First-principles data

LiScO2 [I41/amd], electrons / HSE06 + SOC / Seebeck coefficient at 900 K (doping 1e+18 per cm³): -642 μV/K / Seebeck coefficient at 900 K (doping 1e+19 per cm³): -445 μV/K / Seebeck coefficient at 900 K (doping 1e+20 per cm³): -259 μV/K / Seebeck coefficient at 900 K (doping 1e+21 per cm³): -138 μV/K
orthorhombic Ba$_2$YInTe$_5$ [Cmc2$_1$], valence-band holes / r2SCAN + SOC (remark: The undoped crystal's own electrons and holes change the coefficient by 10 μV/K or more up to 10¹⁸ per cm³ at 900 K, and the second set's often at heavier doping and lower temperature too. Those values hang on the gap, and on giving electrons and holes the same relaxation time. r2SCAN usually makes a gap too narrow. HSE06 gives these bands a gap of 1.14 eV) / Seebeck coefficient at 900 K (doping 1e+18 per cm³): 414 μV/K / Seebeck coefficient at 900 K (doping 1e+19 per cm³): 423 μV/K / Seebeck coefficient at 900 K (doping 1e+20 per cm³): 236 μV/K / Seebeck coefficient at 900 K (doping 1e+21 per cm³): 76 μV/K
orthorhombic Cs$_4$Mg$_3$H$_{10}$ [Cmce], n-type carriers / HSE06 + SOC / Seebeck coefficient at 900 K (doping 1e+18 per cm³): -653 μV/K / Seebeck coefficient at 900 K (doping 1e+19 per cm³): -456 μV/K / Seebeck coefficient at 900 K (doping 1e+20 per cm³): -264 μV/K / Seebeck coefficient at 900 K (doping 1e+21 per cm³): -104 μV/K
CaGe(BO3)2 [R-3], holes / r2SCAN + SOC / Seebeck coefficient at 900 K (doping 1e+18 per cm³): 902 μV/K / Seebeck coefficient at 900 K (doping 1e+19 per cm³): 704 μV/K / Seebeck coefficient at 900 K (doping 1e+20 per cm³): 506 μV/K / Seebeck coefficient at 900 K (doping 1e+21 per cm³): 308 μV/K